First-principles data

* N3≡Ga• dangling bond near the Si3N4/GaN polar-face interfaces, 0.6 Å into the GaN from interface 1, the Ga face, (0001), of GaN against Si3N4, total charge 0, reaction: Ga-H + H′2 → Ga-H′ + HH′: r2SCAN+rVV10 (remark: one path at one site in one model; the H2 is bound to the site; not checked against measurements) energy of the initial state relative to the neutral passivated site alone and H2 in the gas 0.70 eV, energy of the transition state relative to the neutral passivated site alone and H2 in the gas 1.43 eV
* ScF3(100) at its fivefold site, reaction Sc* + F* + Hacac(g) → Sc(acac)* + HF(g) at a top Sc atom (originally bonded to 5 F), 1.62 nm² cell: r2SCAN+rVV10 (remark: not checked against measurements) reaction energy of the ligand's uptake -0.88 eV
* gas-phase reaction e + GaClI → GaI + Cl⁺ + 2e: CCSD(T)//ωB97X-D3(BJ) (remark: not checked against measurements) thermochemical threshold energy at 0 K 15.04 eV
* surface reaction PF2_ads → PF_ads + F_ads on single-crystal Ir(111): RPBE//rev-vdW-DF2 activation barrier from the adsorbed reactant 1.09 eV